Computed values

According to r²SCAN+rVV10, a TiW(110) [bcc (110)]/Ca₃PN(110) junction (remark: this method failed a lab check: work of separation) has a work of separation per unit area of 1.71 J m-2.

At the r²SCAN+rVV10 level, a PtGe(001)/AlAs(100) junction shows a minimum atom–atom distance between film and substrate of 2.40 Å and a dipole potential step across the interface of 0.07 eV.